1. Cu replacing Al at the (211) twin in θ CuAl2, replacing Al at a distance of 1.5 Å from the grain-boundary plane, 0.74 nm² per antisite atom: DFT-r2SCAN (remark: not checked against measurements) segregation energy from a substitutional site in bulk CuAl2 (negative if bound) -0.36 eV